Simulation summary

BiSb3Te3S3 (space group Cm) / HSE06+SOC / S (undoped, τ ∝ 1/DOS, 300 K): -50 μV/K / S (undoped, τ ∝ 1/DOS, 600 K): -31 μV/K / S (undoped, τ ∝ 1/DOS, 900 K): -34 μV/K
BaFSbSe₂ (space group P-1) / HSE06+SOC / S (undoped, τ ∝ 1/DOS, 900 K): -989 μV/K
AlBiCu₂Se₄ (space group I-42m) / r²SCAN+SOC (remark: The undoped crystal's own electrons and holes change the coefficient by 10 μV/K or more up to 10¹⁹ per cm³ at 300 K, up to 10²⁰ at 600 K and up to 10²⁰ at 900 K, and the second set's often at heavier doping and lower temperature too. Those values hang on the gap, and on giving electrons and holes the same relaxation time. r2SCAN usually makes a gap too narrow. HSE06 gives these bands a gap of 0.38 eV) / S (undoped, τ ∝ 1/DOS, 300 K): -110 μV/K / S (undoped, τ ∝ 1/DOS, 600 K): -118 μV/K / S (undoped, τ ∝ 1/DOS, 900 K): -115 μV/K
HfCoP (space group Pnma) / r²SCAN+SOC (remark: The undoped crystal's own electrons and holes change the coefficient by 10 μV/K or more up to 10²¹ per cm³ at 300 K, up to 10²¹ at 600 K and up to 10²¹ at 900 K, and the second set's often at heavier doping and lower temperature too. Those values, of which some even have their sign reversed, hang on the overlap, and on giving electrons and holes the same relaxation time. r2SCAN can close a real gap. HSE06 gives these bands no gap) / S (undoped, τ ∝ 1/DOS, 300 K): -36 μV/K / S (undoped, τ ∝ 1/DOS, 600 K): -50 μV/K / S (undoped, τ ∝ 1/DOS, 900 K): -44 μV/K
AsInSe₃ (space group C2/m) / HSE06+SOC / S (undoped, τ ∝ 1/DOS, 600 K): -653 μV/K / S (undoped, τ ∝ 1/DOS, 900 K): -440 μV/K
cuprous oxide (space group Pn-3m) / HSE06+SOC / S (undoped, τ ∝ 1/DOS, 900 K): -894 μV/K
WP2 (space group Cmc21) / r²SCAN+SOC (remark: The undoped crystal's own electrons and holes change the coefficient by 10 μV/K or more up to 10²¹ per cm³ at 300 K, up to 10²¹ at 600 K and up to 10²¹ at 900 K, and the second set's often at heavier doping and lower temperature too. Those values hang on the overlap, and on giving electrons and holes the same relaxation time. r2SCAN can close a real gap. HSE06 gives these bands no gap) / S (undoped, τ ∝ 1/DOS, 300 K): 5 μV/K / S (undoped, τ ∝ 1/DOS, 600 K): -8 μV/K / S (undoped, τ ∝ 1/DOS, 900 K): -23 μV/K
CdIn₄Sb₄Se (space group R3m) / r²SCAN+SOC (remark: The undoped crystal's own electrons and holes change the coefficient by 10 μV/K or more up to 10¹⁸ per cm³ at 300 K, up to 10¹⁹ at 600 K and up to 10²⁰ at 900 K, and the second set's often at heavier doping and lower temperature too. Those values, of which some even have their sign reversed, hang on the gap, and on giving electrons and holes the same relaxation time. r2SCAN can close a real gap. HSE06 gives these bands a gap of 0.09 eV) / S (undoped, τ ∝ 1/DOS, 300 K): -85 μV/K / S (undoped, τ ∝ 1/DOS, 600 K): -64 μV/K / S (undoped, τ ∝ 1/DOS, 900 K): -53 μV/K
Ag₂S₂SnTe₂Zn (space group Fmm2) / r²SCAN+SOC (remark: The undoped crystal's own electrons and holes change the coefficient by 10 μV/K or more up to 10²⁰ per cm³ at 300 K, up to 10²⁰ at 600 K and up to 10²⁰ at 900 K, and the second set's often at heavier doping and lower temperature too. Those values hang on the overlap, and on giving electrons and holes the same relaxation time. r2SCAN can close a real gap. HSE06 gives these bands a gap of 0.24 eV) / S (undoped, τ ∝ 1/DOS, 300 K): -58 μV/K / S (undoped, τ ∝ 1/DOS, 600 K): -30 μV/K / S (undoped, τ ∝ 1/DOS, 900 K): -25 μV/K
As₂Be₂Ca (space group P-3m1) / r²SCAN+SOC (remark: The undoped crystal's own electrons and holes change the coefficient by 10 μV/K or more up to 10¹⁸ per cm³ at 900 K, and the second set's often at heavier doping and lower temperature too. Those values hang on the gap, and on giving electrons and holes the same relaxation time. r2SCAN usually makes a gap too narrow. HSE06 gives these bands a gap of 1.14 eV) / S (undoped, τ ∝ 1/DOS, 600 K): 653 μV/K / S (undoped, τ ∝ 1/DOS, 900 K): 417 μV/K
BPSe4 (space group I-4) / r²SCAN+SOC / S (undoped, τ ∝ 1/DOS, 900 K): 314 μV/K
Ag2InBSe4 (space group I-4) / r²SCAN+SOC (remark: The undoped crystal's own electrons and holes change the coefficient by 10 μV/K or more up to 10¹⁸ per cm³ at 900 K, and the second set's often at heavier doping and lower temperature too. Those values hang on the gap, and on giving electrons and holes the same relaxation time. r2SCAN usually makes a gap too narrow. HSE06 gives these bands a gap of 1.51 eV) / S (undoped, τ ∝ 1/DOS, 600 K): -728 μV/K / S (undoped, τ ∝ 1/DOS, 900 K): -460 μV/K
AgAuS (space group P2₁/m) / HSE06+SOC / S (undoped, τ ∝ 1/DOS, 600 K): -591 μV/K / S (undoped, τ ∝ 1/DOS, 900 K): -417 μV/K
Ca3C3Se (space group P-6m2) / r²SCAN+SOC / S (undoped, τ ∝ 1/DOS, 900 K): 573 μV/K
zirconium monobromide (space group R-3m) / HSE06+SOC / S (undoped, τ ∝ 1/DOS, 300 K): 284 μV/K / S (undoped, τ ∝ 1/DOS, 600 K): 182 μV/K / S (undoped, τ ∝ 1/DOS, 900 K): 144 μV/K
Al₂As₄Ba₂Sr (space group C2/m) / r²SCAN+SOC (remark: The undoped crystal's own electrons and holes change the coefficient by 10 μV/K or more up to 10¹⁸ per cm³ at 600 K and up to 10¹⁹ at 900 K, and the second set's often at heavier doping and lower temperature too. Those values, of which some even have their sign reversed, hang on the gap, and on giving electrons and holes the same relaxation time. r2SCAN usually makes a gap too narrow. HSE06 gives these bands a gap of 0.76 eV) / S (undoped, τ ∝ 1/DOS, 300 K): -747 μV/K / S (undoped, τ ∝ 1/DOS, 600 K): -418 μV/K / S (undoped, τ ∝ 1/DOS, 900 K): -300 μV/K
iridium(III) bromide (space group C2/m) / r²SCAN+SOC / S (undoped, τ ∝ 1/DOS, 900 K): -260 μV/K
BiLaPd (space group F-43m) / r²SCAN+SOC (remark: The undoped crystal's own electrons and holes change the coefficient by 10 μV/K or more up to 10¹⁸ per cm³ at 300 K, up to 10¹⁹ at 600 K and up to 10²⁰ at 900 K, and the second set's often at heavier doping and lower temperature too. Those values, of which some even have their sign reversed, hang on the gap, and on giving electrons and holes the same relaxation time. HSE06 gives these bands a gap of 0.24 eV) / S (undoped, τ ∝ 1/DOS, 300 K): 297 μV/K / S (undoped, τ ∝ 1/DOS, 600 K): 166 μV/K / S (undoped, τ ∝ 1/DOS, 900 K): 120 μV/K
Cu4Al (space group P213) / HSE06+SOC / S (undoped, τ ∝ 1/DOS, 300 K): -21 μV/K / S (undoped, τ ∝ 1/DOS, 600 K): -31 μV/K / S (undoped, τ ∝ 1/DOS, 900 K): -32 μV/K
Ba₂O₂SeTeZn₂ (space group P3m1) / r²SCAN+SOC / S (undoped, τ ∝ 1/DOS, 600 K): -622 μV/K / S (undoped, τ ∝ 1/DOS, 900 K): -455 μV/K
defect chalcopyrite cadmium indium telluride / HSE06+SOC / S (undoped, τ ∝ 1/DOS, 900 K): -757 μV/K
barium indate (space group P4/mmm) / HSE06+SOC / S (undoped, τ ∝ 1/DOS, 900 K): -793 μV/K
AuNa₂ (space group I4/mcm) / r²SCAN+SOC (remark: The undoped crystal's own electrons and holes change the coefficient by 10 μV/K or more up to 10²¹ per cm³ at 300 K, up to 10²¹ at 600 K and up to 10²¹ at 900 K, and the second set's often at heavier doping and lower temperature too. Those values, of which some even have their sign reversed, hang on the overlap, and on giving electrons and holes the same relaxation time. r2SCAN can close a real gap) / S (undoped, τ ∝ 1/DOS, 300 K): 1 μV/K / S (undoped, τ ∝ 1/DOS, 600 K): 1 μV/K / S (undoped, τ ∝ 1/DOS, 900 K): 1 μV/K
AuLaSb₂ (space group P4/nmm) / r²SCAN+SOC (remark: The undoped crystal's own electrons and holes change the coefficient by 10 μV/K or more up to 10²¹ per cm³ at 300 K, up to 10²¹ at 600 K and up to 10²¹ at 900 K, and the second set's often at heavier doping and lower temperature too. Those values, of which some even have their sign reversed, hang on the overlap, and on giving electrons and holes the same relaxation time. r2SCAN can close a real gap. HSE06 gives these bands no gap) / S (undoped, τ ∝ 1/DOS, 300 K): -37 μV/K / S (undoped, τ ∝ 1/DOS, 600 K): -52 μV/K / S (undoped, τ ∝ 1/DOS, 900 K): -60 μV/K